Computed values

We ran hybrid DFT (HSE06) on the Li-Li pair (Li_Ga–Li_i) in GaN (charge state +1, S = 1, approximately Cs symmetry) and found that its total spin population on the Ga atoms is -0.04 electrons, its total spin population on the Li atoms is 0.07 electrons and its total spin population on the N atoms is 1.97 electrons.
When the N-Sn pair (N_O–Sn_Ga) in beta-Ga2O3 [C2/m, monoclinic] (defect charge +1, electron spin 1/2, Ga site with 6 bonds to O averaging 2.00 Å plus O site with 3 bonds to Ga averaging 1.87 Å, symmetry close to Cs) is calculated with r2SCAN on HSE06 geometries, the total spin population on the Ga atoms is -0.01 electrons, the total spin population on the N atoms is 0.86 electrons, the total spin population on the O atoms is 0.16 electrons and the total spin population on the Sn atoms is 0.00 electrons.
We ran DD-PBE0 on HSE06 geometries on a P antisite on the Ga site (P_Ga) in GaP (q = +1, S = 1/2, approximately C_3v symmetry) and found that its total spin population on the Ga atoms is 0.14 electrons and its total spin population on the P atoms is 0.86 electrons.